At the r²SCAN level, the (110) surface of Ga3AsSb2 in Cmc21 (12.4 Å film) shows a valence band maximum below the vacuum level of 4.9 eV.

At the DFT-LDA level, a (11-20)-oriented Pb2SeTe surface in R-3m, rhombohedral (9.0 Å film) shows a valence band maximum below the vacuum level of 5.1 eV.

At the GGA-PBE level, a (11-20)-oriented Pb4S2SeTe surface in R3m, rhombohedral (11.0 Å film) shows a valence band maximum below the vacuum level of 4.6 eV.

At the DFT-LDA level, a (110)-oriented SnSSe surface in Imma, orthorhombic (5.3 Å film) shows a valence band maximum below the vacuum level of 5.6 eV.

At the GGA-PBE level, a (100)-oriented t-zirconia surface (16.3 Å film) shows a valence band maximum below the vacuum level of 5.7 eV.

At the r²SCAN level, a two-dimensional structure of ZrSSe in P63mc, hexagonal (2 layers) (remark: doubtful) shows a valence band maximum below the vacuum level of 6.4 eV.

According to WC, a (11-20)-oriented In3P2As surface in P3m1, trigonal (8.4 Å film) has a valence band maximum below the vacuum level of 5.1 eV.

According to DFT-LDA, a (110)-oriented gallium antimonide-I surface (8.8 Å film) has a valence band maximum below the vacuum level of 4.8 eV. Experiment gives it an ionisation energy of 4.76 eV (single crystal, (110) face, photoelectric threshold).

At the GGA-PBE level, a two-dimensional structure of SrCaCd2Br8 shows a valence band maximum below the vacuum level of 7.4 eV.

At the HSE06@PBE level, the (100) surface of KAuS in Cmcm (15.7 Å film) shows a valence band maximum below the vacuum level of 5.0 eV.

According to HSE06@PBE, a (10-10)-oriented wurtzite zinc sulfide surface (9.8 Å film) has a valence band maximum below the vacuum level of 6.8 eV. Experimentally, ZnS (phase not stated) has an ionisation energy of 7.5 eV (photothreshold).

At the HSE06@PBE level, the (100) surface of Pb2SSe in P4/nmm (4.2 Å film) shows a valence band maximum below the vacuum level of 5.2 eV.